At the PBE0-D3(BJ)//ωB97X-D3(BJ) level, the gas-phase oxidative addition RhCl(CO) + H2S → RhH(SH)Cl(CO) (remark: the same calculation in ωB97M-V missed its lab check on activation energies) shows a H(TS) − H(separated reactants) at 298 K on the singlet (S = 0) surface of -80.1 kJ mol⁻¹.
At the PW6B95-D3(BJ)//ωB97X-D3(BJ) level, the abstraction Al(CH3CH(CH3)O)(CH3)2 + H → Al(CH3C(CH3)O)(CH3)2 + H2 in the gas phase (remark: the same calculation in ωB97M-V missed its lab check on activation energies) shows a Δ‡H at 298 K (doublet PES, referenced to separated reactants) of 4.2 kJ mol⁻¹.
According to ωB97M-V//ωB97X-D3(BJ), the gas-phase reaction MoOCl4 + SiH3OSiOSiH3 → MoO(SiCl(OSiH3)2)Cl3 (second reactant: a molecular model of a twofold Si, which is a silylene; surface modeled: silica) (remark: not checked against measurements) has a H(TS) − H(separated reactants) at 298 K on the singlet (S = 0) surface of -50.9 kJ mol⁻¹.
At the r²SCAN-D4//ωB97X-D3(BJ) level, the gas-phase silylation Rh(MeCp)(chd) + SiH4 → Rh(SiH3)(chd) + MeCpH (MeCpH: 1-methylcyclopentadiene, chd: 1,3-cyclohexadiene) (remark: not checked against measurements; the saddle lies below the separated products; part of the path wasn't followed, so the barrier may be higher; a far lower saddle may exist) shows a H(TS) − H(separated reactants) at 298 K on the singlet (S = 0) surface of 97.7 kJ mol⁻¹.
According to PBE0-D3(BJ)//ωB97X-D3(BJ), the gas-phase protolysis MnCp2 + HI → MnCpI + CpH (remark: the same calculation in ωB97M-V missed its lab check on activation energies; a ground state's spin is unsure) has an activation enthalpy at 298 K (from separated reactants, sextet path) of 2.0 kJ/mol.
At the ωB97M-V//ωB97X-D3(BJ) level, the gas-phase abstraction Ru(CH2CHCH2)2(cod) + OH → Ru(cyclo[CH2CH2CHCHCH2CHCHCH])(CH2CHCH2)2 + H2O (cod: 1,5-cyclooctadiene) (remark: this method missed its lab check on activation energies) shows a Δ‡H at 298 K (doublet PES, referenced to separated reactants) of -6.1 kJ mol⁻¹.
At the PBE0-D3(BJ)//ωB97X-D3(BJ) level, the gas-phase ligand-exchange reaction PtCl2(CO)2 + In(CH3)3 → Pt(CH3)Cl(CO)2 + In(CH3)2Cl (remark: not checked against measurements) shows a H(TS) − H(separated reactants) at 298 K on the singlet (S = 0) surface of 23.9 kJ mol⁻¹.
At the r²SCAN-D4//ωB97X-D3(BJ) level, the reaction of Ti(CH3)Cl3 with HI to form Ti(CH3)Cl2I and HCl in the gas phase (remark: the same calculation in ωB97M-V missed its lab check on activation energies) shows a H(TS) − H(separated reactants) at 298 K on the singlet (S = 0) surface of 43.3 kJ mol⁻¹.
According to PW6B95-D3(BJ)//ωB97X-D3(BJ), gas-phase abstraction from Ta(CH3)3Cl2 by NH2 to form Ta(CH2)(CH3)2Cl2 and NH3 (remark: the same calculation in ωB97M-V missed its lab check on activation energies) has a Δ‡H at 298 K (doublet PES, referenced to separated reactants) of 16.3 kJ mol⁻¹.
At the r²SCAN-D4//ωB97X-D3(BJ) level, the gas-phase protolysis Ir(acac)(CO)2 + PH3 → Ir(PH2)(CO)2 + Hacac (Hacac: acetylacetone (enol), acac: acetylacetonate) (remark: the same calculation in ωB97M-V missed its lab check on activation energies; the saddle lies below the separated products) shows a H(TS) − H(separated reactants) at 298 K on the singlet (S = 0) surface of 49.5 kJ mol⁻¹.
According to ωB97M-V//ωB97X-D3(BJ), the gas-phase ligand exchange Ti(CH3)Cl3 + SiH3N(CH3)2 → Ti(N(CH3)2)Cl3 + SiH3CH3 (remark: not checked against measurements) has a H(TS) − H(separated reactants) at 298 K on the singlet (S = 0) surface of 65.4 kJ mol⁻¹.
At the PW6B95-D3(BJ)//ωB97X-D3(BJ) level, the gas-phase oxidative addition Ir(acac)(cod) + N2H4 → Ir(acac)(NH2)2(cod) (acac: acetylacetonate, cod: 1,5-cyclooctadiene) (remark: the same calculation in ωB97M-V missed its lab check on activation energies; spin-contaminated) shows a H(TS) − H(separated reactants) at 298 K on the singlet (S = 0) surface of 172.3 kJ mol⁻¹.
At the r²SCAN-D4//ωB97X-D3(BJ) level, the gas-phase reaction HfCp2Cl2 + Si(NH2)4 → Hf(NH2)CpCl2 + Si(NH2)3(cyclo[CHCHCHCHCH]) (second reactant: a molecular model of an amino group; surface modeled: silicon nitride) (remark: not checked against measurements; another of the model's groups binds in the highest saddle, which may lie too low) shows a H(TS) − H(separated reactants) at 298 K on the singlet (S = 0) surface of 107.1 kJ mol⁻¹.
At the PW6B95-D3(BJ)//ωB97X-D3(BJ) level, the gas-phase ligand exchange NiH(tmeda)Cl + BH3 → NiH2(tmeda) + BH2Cl (tmeda: tetramethylethylenediamine) (remark: not checked against measurements; the saddle lies below the separated products; a ground state's spin is unsure) shows a H(TS) − H(separated reactants) at 298 K on the singlet (S = 0) surface of 9.4 kJ mol⁻¹.
At the PBE0-D3(BJ)//ωB97X-D3(BJ) level, the gas-phase ligand-exchange reaction SiBr4 + Ga(CH3)3 → SiBr3CH3 + Ga(CH3)2Br (remark: not checked against measurements) shows a H(TS) − H(separated reactants) at 298 K on the singlet (S = 0) surface of 93.2 kJ mol⁻¹.
According to PBE0-D3(BJ)//ωB97X-D3(BJ), the gas-phase ligand-exchange reaction WH2(CH3)4 + SiH4 → WH3(CH3)3 + SiH3CH3 (remark: not checked against measurements; part of the path wasn't followed, so the barrier may be higher) has a H(TS) − H(separated reactants) at 298 K on the singlet (S = 0) surface of 31.1 kJ mol⁻¹.
According to r²SCAN-D4//ωB97X-D3(BJ), the gas-phase reaction of (η5-C5H5)Ni(NO) with HI to form NiI(NO) and C5H6 (remark: the same calculation in ωB97M-V missed its lab check on activation energies; spin-contaminated) has a H(TS) − H(separated reactants) at 298 K on the singlet (S = 0) surface of 78.0 kJ mol⁻¹.
At the r²SCAN-D4//ωB97X-D3(BJ) level, the gas-phase abstraction Sn(CH3)4 + H → Sn(CH2)(CH3)3 + H2 (remark: the same calculation in ωB97M-V missed its lab check on activation energies) shows a Δ‡H at 298 K (doublet PES, referenced to separated reactants) of 10.5 kJ mol⁻¹.
At the ωB97M-V//ωB97X-D3(BJ) level, the gas-phase protolysis Si(OCH3)(OH)3 + H2O → Si(OH)4 + CH3OH (remark: this method missed its lab check on activation energies) shows a H(TS) − H(separated reactants) at 298 K on the singlet (S = 0) surface of 72.1 kJ mol⁻¹.
At the ωB97M-V//ωB97X-D3(BJ) level, the gas-phase oxidative addition Ir(EtCp)(CO) + H2O → IrH(EtCp)(OH)(CO) (remark: this method missed its lab check on activation energies; strong spin-orbit coupling is left out) shows an activation enthalpy ΔH‡ at 298 K for the triplet pathway from isolated reactants of 125.5 kJ mol⁻¹.
At the PW6B95-D3(BJ)//ωB97X-D3(BJ) level, the reaction of W(CH3)4(OH)2 with H2O to form W(CH3)3(OH)3 and CH4 in the gas phase (remark: the same calculation in ωB97M-V missed its lab check on activation energies) shows a H(TS) − H(separated reactants) at 298 K on the singlet (S = 0) surface of 58.3 kJ mol⁻¹.
According to r²SCAN-D4//ωB97X-D3(BJ), gas-phase MoO2I2 + CH3CH(CH3)OH ⟶ MoO2(CH3CH(CH3)O)I + HI (remark: the same calculation in ωB97M-V missed its lab check on activation energies) has a H(TS) − H(separated reactants) at 298 K on the singlet (S = 0) surface of 18.8 kJ mol⁻¹.
According to PW6B95-D3(BJ)//ωB97X-D3(BJ), the gas-phase oxidative addition NbHCp2 + NH3 → NbH2(NH2)Cp2 (remark: the same calculation in ωB97M-V missed its lab check on activation energies) has an activation enthalpy ΔH‡ at 298 K for the triplet pathway from isolated reactants of 188.1 kJ mol⁻¹.
At the PW6B95-D3(BJ)//ωB97X-D3(BJ) level, the gas-phase protolysis Rh(EtCp)(chd) + CH3OH → Rh(CH3O)(chd) + EtCpH (EtCpH: 1-ethylcyclopentadiene, chd: 1,3-cyclohexadiene) (remark: the same calculation in ωB97M-V missed its lab check on activation energies; the saddle lies below the separated products) shows a H(TS) − H(separated reactants) at 298 K on the singlet (S = 0) surface of 135.5 kJ mol⁻¹.
According to r²SCAN-D4//ωB97X-D3(BJ), the reaction of B(CH3)3 with CH3CH2OH to form B(CH3)2(OCH2CH3) and CH4 in the gas phase (remark: the same calculation in ωB97M-V missed its lab check on activation energies) has a H(TS) − H(separated reactants) at 298 K on the singlet (S = 0) surface of 62.7 kJ mol⁻¹.
According to ωB97M-V//ωB97X-D3(BJ), Ga(C2H5)3 + CH3C(O)OH → Ga(CH3C(O)O)(C2H5)2 + C2H6 (protonolysis, gas phase) (remark: this method missed its lab check on activation energies) has a H(TS) − H(separated reactants) at 298 K on the singlet (S = 0) surface of -38.2 kJ mol⁻¹.
At the PW6B95-D3(BJ)//ωB97X-D3(BJ) level, the formation of Mo(OH)BrCl4 from MoOCl4 and HBr via gas-phase addition (remark: not checked against measurements) shows a H(TS) − H(separated reactants) at 298 K on the singlet (S = 0) surface of 95.7 kJ mol⁻¹.
According to PW6B95-D3(BJ)//ωB97X-D3(BJ), the reaction of BH2Br with H2 to form BH3 and HBr in the gas phase (remark: the same calculation in ωB97M-V missed its lab check on activation energies) has a H(TS) − H(separated reactants) at 298 K on the singlet (S = 0) surface of 85.3 kJ mol⁻¹.
At the CCSD(T)//ωB97X-D3(BJ) level, the gas-phase protolysis HfCl4 + HBr → HfBrCl3 + HCl (remark: the same calculation in ωB97M-V missed its lab check on activation energies; its basis overbinds saddles with such heavy atoms, so the barrier is probably too low) shows a H(TS) − H(separated reactants) at 298 K on the singlet (S = 0) surface of 23.7 kJ mol⁻¹.
At the r²SCAN-D4//ωB97X-D3(BJ) level, the gas-phase abstraction MoH2(EtCp)2 + H → MoH2(cyclo[C(CH2CH2)CHCHCHCH])(EtCp) + H2 (remark: the same calculation in ωB97M-V missed its lab check on activation energies) shows a Δ‡H at 298 K (doublet PES, referenced to separated reactants) of 7.0 kJ mol⁻¹.
At the ωB97M-V//ωB97X-D3(BJ) level, the gas-phase protolysis TaHCl4 + H2 → TaH2Cl3 + HCl (remark: this method missed its lab check on activation energies) shows a H(TS) − H(separated reactants) at 298 K on the singlet (S = 0) surface of 132.6 kJ mol⁻¹.
According to PW6B95-D3(BJ)//ωB97X-D3(BJ), the gas-phase silylation Ni(tmeda)Cl2 + SiH2Cl2 → Ni(SiHCl2)(tmeda)Cl + HCl (tmeda: tetramethylethylenediamine) (remark: not checked against measurements; spin-contaminated) has a H(TS) − H(separated reactants) at 298 K on the singlet (S = 0) surface of 117.7 kJ mol⁻¹.